Calculated properties

## AgZn2Ga (space group R3m), (11-20) surface, 8.7 Å film
HSE06 hybrid DFT results
remark: doubtful
density of states N(E) averaged over approximately EF ± 0.2 eV: 0.252 states/eV per atom

## Mo2Si3Ge (010) (space group No. 38), 9.1-Å-thick slab
r2SCAN meta-GGA results
density of states N(E) averaged over approximately EF ± 0.2 eV: 0.398 states/eV per atom

## Ba2HgSb2 (space group No. 36)
r2SCAN meta-GGA results
atomic volume: 38.3 Å3/atom

## ZrCo2P2 (space group No. 69)
DFT (PBEsol) results
remark: doubtful: it relaxed to a cell whose proportions differ from the given one's by over 8%
calculated E_gap: 0.00 eV

## Mg2HfTiN4 (space group No. 10), substitutional Zr impurity at the Hf site, substitution level 1/4
DD-r2SCANH results
calculated widest gap in the density of states around EF: 1.538 eV
calculated energy separation between the highest filled and lowest empty states: 1.538 eV

## LaPtAuSi2 (100) (space group No. 129), 12.9-Å-thick slab
HSE06 hybrid DFT results
calculated E_gap: 0.00 eV

## A15 niobium-germanium
HSE06 hybrid DFT results
density of states N(E) averaged over approximately EF ± 0.4 eV: 0.925 states/eV per atom

## Ni6GaAl5 (space group No. 65)
MACE-MPA-0 (machine-learned potential) results
formation energy per atom: -0.61 eV/atom

## ZrSHCl (space group R3m), neutral Cl interstitial, 28-atom cell
vdW-DF-C09 results
remark: doubtful
cell spin magnetic moment: 0.266 Bohr magnetons
maximum local spin moment: 0.070 Bohr magnetons

## BeHg4Te5 (space group No. 8)
DFT (PBEsol) results
remark: without LO-TO splitting
ω_max(Γ): 437 cm^-1

## Mo4S5Se2Te (space group No. 6), two-dimensional (2D) nanosheet, 3-layer stack
HSE06+D3 results
remark: doubtful
E_vac − E_CBM: 3.54 eV

## AgFeI4 (space group No. 82), substitutional Se impurity at the I site, dopant: Se, 12.5%
DFT (PBEsol) results
remark: not the ground state
calculated energy separation between the highest filled and lowest empty states: 0.000 eV

## Mo7Cr (space group No. 166)
r2SCAN meta-GGA results
density of states N(E) averaged over approximately EF ± 0.4 eV: 0.670 states/eV per atom

## BaSr2FeO5, (010) thin film, ~12 Å thick, indexed on the ordered crystal's axes
HSE12 results
calculated E_gap: 0.00 eV

## Mg3RhAl3Si2 (space group No. 189)
DFT (PBEsol) results
formation energy per atom: -0.35 eV/atom

## YPd2Si (10-10) (space group No. 194), 14.7-Å-thick slab
r2SCAN+D3(BJ)-ATM results
density of states N(E) averaged over approximately EF ± 0.2 eV: 0.447 states/eV per atom

## CrRh3 (0001) (space group No. 194), 4.2-Å-thick slab
r2SCAN meta-GGA results
remark: doubtful
E_surf: 2.08 J m⁻²

## zinc selenide (ZnSe) (space group No. 136)
r2SCAN meta-GGA results
calculated E_gap: 2.01 eV
experimental value: ZnSe (F-43m): band gap 2.8 eV (bulk)

## iron (Fe), (0001) thin film, ~8 Å thick, outermost Fe replaced by Ag
LDA+SOC results
density of states N(E) averaged over approximately EF ± 0.2 eV: 0.924 states/eV per atom
maximum local spin moment: 0.505 Bohr magnetons
magnitude of the largest atomic orbital magnetic moment: 0.017 Bohr magnetons

## Mg2CdO3 (space group Cc), (010) surface, 5.0 Å film
HISS results
calculated E_gap: 3.99 eV

## HfZr3N2 (space group No. 164), neutral Zr-on-Hf antisite, 36 atoms/cell
rMS-RPBEl results
density of states N(E) averaged over approximately EF ± 0.4 eV: 0.723 states/eV per atom

## NbSn4S8Se2 (space group No. 164)
SG4 results
density of states N(E) averaged over approximately EF ± 0.4 eV: 0.186 states/eV per atom

## Hf4ZrSc3Al12 (space group P1)
DFT (PBEsol) results
formation energy per atom: -0.43 eV/atom

## BaNi3 (10-10) (space group No. 166), 11.7-Å-thick slab
r2SCAN meta-GGA results
workfunction: 3.11 eV

## Ta2VO6 (space group P42/mnm), Se substituting for O (site 2 of 2), 1 in 24
HSE06 hybrid DFT results
remark: not the ground state
calculated widest gap in the density of states around EF: 1.396 eV
calculated energy separation between the highest filled and lowest empty states: 1.396 eV
cell spin magnetic moment: 12 Bohr magnetons
maximum local spin moment: 2.402 Bohr magnetons

## RuIrPd (11-20) (space group No. 156), 4.1-Å-thick slab
r2SCAN meta-GGA results
workfunction: 4.61 eV

## Y3ZnGa2 (110) (space group No. 123), 5.0-Å-thick slab
SevenNet-l3i5 (machine-learned potential) results
E_surf: 0.81 J m⁻²

## Cu6Zn6In (space group C2/m)
HSE06 hybrid DFT results
density of states N(E) averaged over approximately EF ± 0.4 eV: 0.166 states/eV per atom

## LaIrGeN, (100) thin film, film thickness ~10 Å, plane indexed on the ordered lattice, Pd replacing the outermost Ir atoms
HSE06 hybrid DFT results
density of states N(E) averaged over approximately EF ± 0.2 eV: 0.282 states/eV per atom

## LaRhIn2 (space group Cmcm)
optB88-vdW results
density of states N(E) averaged over approximately EF ± 0.2 eV: 0.459 states/eV per atom

## Rb4GaI5 (space group I4), (100) surface, 22.5 Å film
SG4 results
remark: doubtful: it includes the strain energy of another functional's geometry
E_surf: 0.08 J m⁻²

## MnPdTe (space group No. 160), substitutional Cd impurity at the Mn site, substitution level 1/8
DFT (PBEsol) results
length of lattice vector a: 4.411 Å
cell length c: 10.85 Å
average bond length at the dopant site (4 nearest neighbors): 2.754 Å
atomic volume change ΔΩ/Ω0: 1.361 %